DFT results

r²SCAN predicts that a slab model of the (100) surface of NiCaCN (thickness: approx. 9 Å, indexing: ordered cell, substitution: Sr for outermost Ca) has a work function φ of 2.54 eV.
r2SCAN+SOC gives the (11-20) facet of AuMgBa2 (R3m, rhombohedral) (4.7-Å-thick slab) a work function φ of 2.50 eV.
GGA-PBEsol predicts that the (0001) facet of Sn2Sc6O (P-3m1, trigonal) (15.3-Å-thick slab) has a work function φ of 3.82 eV.
optB88-vdW predicts that a (110) film of ScAuAg (about 7 Å thick) has a work function φ of 4.34 eV.
r²SCAN predicts that the (10-10) surface of kotulskite (PdTe) (P63/mmc) (10.8 Å film) has a work function φ of 4.90 eV.
GGA-PBEsol predicts that a slab model of the (10-10) surface of In3RhCa3Ge2 (thickness: approx. 13 Å, indexing: ordered cell, substitution: Y for outermost Ca) has a work function φ of 3.48 eV.
r²SCAN predicts that the (100) surface of CaPdGa2Ge (I4mm) (4.1 Å film) has a work function φ of 3.67 eV.
GGA-PBEsol predicts that the (001) facet of ZnSe (Pmmn, orthorhombic) (8.0-Å-thick slab) has a work function φ of 5.07 eV. Measurements on ZnSe (F-43m) find a work function of 4.84 eV.
HSE gives the (001) facet of Ga3ZnLa (P2_1/m, monoclinic) (22.8-Å-thick slab) a work function φ of 4.45 eV.
HISS gives the (110) facet of InZnHf2 (P4/mmm, tetragonal) (8.5-Å-thick slab) a work function φ of 4.03 eV.
r²SCAN predicts that the (10-10) facet of Au5Sc (P-62m, hexagonal) (4.3-Å-thick slab) has a work function φ of 4.91 eV.
MS0 gives the (100) surface of ZrNb2N (P4/nmm) (9.8 Å film) a work function φ of 3.34 eV.
r2SCAN+SOC predicts that the (001) facet of PtIr (I4_1/amd, tetragonal) (15.5-Å-thick slab) has a work function φ of 5.67 eV.
GGA-PBEsol gives the (100) surface of HfNiSi3 (Cmmm) (3.9 Å film) a work function φ of 4.69 eV.
WC gives the (110) facet of HfSc2Mg (P4/mmm, tetragonal) (9.0-Å-thick slab) a work function φ of 2.72 eV.
GGA-PBEsol gives a slab model of the (0001) surface of SnGa2Mn2 (film thickness ~15 Å, plane indexed on the ordered lattice) a work function φ of 4.57 eV.
HSE predicts that the (100) facet of IrNbSr (P4/nmm, tetragonal) (9.1-Å-thick slab) has a work function φ of 3.19 eV.
WC predicts that the (010) surface of V6Mo2Mn (C2/m) (4.3 Å film) has a work function φ of 4.38 eV.
GGA-PBEsol predicts that the (10-10) facet of Ni3PtCo3 (P6_3/m, hexagonal) (11.5-Å-thick slab) has a work function φ of 4.72 eV.
MS-B86bl gives a (11-20) film of YIr2O6 (about 10 Å thick (on the ordered crystal's own axes)) (remark: not the ground state; doubtful) a work function φ of 5.31 eV.
N12 predicts that the (110) facet of SnRhZrLi (F-43m, cubic) (6.8-Å-thick slab) has a work function φ of 2.92 eV.
r2SCAN+SOC predicts that the (010) surface of TiTa2Mo (Immm) (6.9 Å film) has a work function φ of 4.77 eV.
r²SCAN gives the (100) surface of LaCoIrGe2 (I-4m2) (6.1 Å film) a work function φ of 3.77 eV.
SCAN+rVV10 gives the (110) facet of ZnAuYLa (P4mm, tetragonal) (5.1-Å-thick slab) a work function φ of 3.16 eV.